Q: What does DFT-LDA give for cubic CuSnGe in F-43m, cubic?
A: The cell volume per atom is 19 Å³ per atom.

Task: estimate the PET-OMAD-S (machine-learned potential) result for Nb3TiC2Sn2 in P3m1.
Answer: formation energy per atom -0.6 eV per atom

Task: estimate the hybrid DFT (HSE06) result for cubic InMo3 in Pm-3n, cubic.
Answer: Hill-averaged Poisson ratio 0.309, polycrystalline longitudinal sound velocity 6.011 km s⁻¹, vt (polycrystal) 3.160 km s⁻¹ and elastic-constant Debye temperature TD 415.6 K

Q: What does MACE-MPA-0 (machine-learned potential) give for cubic Mg3HgTe4 in P-43m, cubic?
A: The cell volume per atom is 35 Å³ per atom.

Q: What does vdW-DF-cx give for trigonal Ta3TiC2P2 in P3m1, trigonal?
A: The formation energy per atom is -1.0 eV per atom.

Q: What does hybrid DFT (HSE06) give for W2Mo2Ge3Si5 in P4mm?
A: The cell volume per atom is 14 Å³ per atom.

Q: What does DFT (PBEsol) give for BiYF6 in Fm-3m?
A: The bulk modulus B0 is 72 GPa.

Task: estimate the LDA (VWN) result for orthorhombic Co5Ti in Cmmm, orthorhombic (with the lattice vectors of TiIr5) (remark: doubtful).
Answer: calculated band gap Eg 0.0 eV

Task: estimate the PET-OMat-S (machine-learned potential) result for trigonal Ba2H3Br in P-3m1, trigonal.
Answer: minimum optical phonon frequency ω_min at the Γ point (imaginary modes negative) 66.38 1/cm

Q: What does vdW-DF2 give for orthorhombic NbW4Ta in Cmm2, orthorhombic?
A: The formation energy per atom is 0.0 eV per atom.

Q: What does optB88-vdW give for monoclinic NiRuSi2 in Cm, monoclinic (remark: doubtful: it includes the strain energy of another functional's geometry)?
A: The formation energy per atom is -0.4 eV per atom.

Task: estimate the DFT (r2SCAN) result for Mg2Ni3Si in R-3m.
Answer: formation energy per atom -0.4 eV per atom